DFT results

[LDA] indium antimonide (InSb), (110) slab, approximately 9 Å thick, with N on the outermost Sb sites: work function φ = 4.79 eV
[PBEsol] VO2, (100) film, about 9 Å thick: work function φ = 5.70 eV